Computed values

At the G0W0@r2SCAN (with r2SCAN's spin-orbit coupling added) level, CdAlSbTe in R3m, no. 160 shows a computed minimum direct band gap (G0W0+SOC) of 1.74 eV and a computed E_g,dir − E_g (G0W0+SOC) of 0.00 eV.
According to r²SCAN, a (110) slab of HfGe2O6 in Pbcn, no. 60 has an IP of 7.92 eV.
According to r²SCAN, Cu4Se5S in Pmmn has a K_0 of 72 GPa.
According to r2SCAN+rVV10, the neutral Vac_Ag defect in Ag2MgSiSe4 in Pc, no. 7 has a ΔM_tot per vacancy of 0.00 μ_B.
At the r²SCAN level, Ca2Ni4Ge3P in P4mm, no. 99 shows a shear modulus of 52 GPa and an elastic modulus of 134 GPa.
According to r2SCAN+rVV10, MgGeBr4 in R-3m has a shear modulus of 11 GPa and an elastic modulus of 28 GPa.
According to HSE06, Mg2ZnAs2 in Ibca, no. 73 has a computed energy band gap of 1.70 eV.
At the r2SCAN+D4 level, La4Ir2Br in R-3m, no. 166 shows a magnetization M of 0.00 μB/atom.
According to vdW-DF3-opt2, 3R-tantalum disulfide has a computed energy band gap of 0.00 eV.
According to r2SCAN+rVV10, a (01-15) slab of Ag3Sn3Se8 in R-3m, no. 166 has an E_surf of 0.38 J m⁻².
According to HSE06, LaAlH6 in R-3m has a computed energy band gap of 3.36 eV.
According to r²SCAN, the (001) surface of BaMg6Si2 in P4/mmm has an E_surf of 0.75 J m⁻².